Simulation summary

r²SCAN+rVV10 gives CePu3Br8 in C2/m a net spin moment of 0.00 Bohr magnetons per atom.
r2SCAN gives LaCo4Cu in P-6m2 a net spin moment of 0.96 Bohr magnetons per atom.